Simulation summary

rutile CrO2, (100)-oriented surface, 6.6-Å-thick slab | r2SCAN | density of states within about 0.2 eV of the Fermi level 0.384 states/eV per atom | spin polarisation near the Fermi level 100 % | largest spin moment on one atom 2.485 μB
rhombohedral Hf3RhS6 (space group #148), (11-20)-oriented surface, 6.1-Å-thick slab | r²SCAN+SOC | density of states within about 0.2 eV of the Fermi level 0.340 states/eV per atom
Ta4Co5, (100) film, ≈12-Å-thick layer, film plane {110} in the underlying cubic frame, outermost Co exchanged for Ru | r2SCAN | density of states within about 0.2 eV of the Fermi level 0.825 states/eV per atom
CaMgLa2 (space group P4mm) | PBEsol | density of states within about 0.2 eV of the Fermi level 1.162 states/eV per atom | mean Fermi velocity 2.885 10⁵ m/s | shear modulus (Hill average) 15.96 GPa | Young's modulus (Hill average) 39.55 GPa | elastic constant C11 48.07 GPa | elastic constant C12 6.91 GPa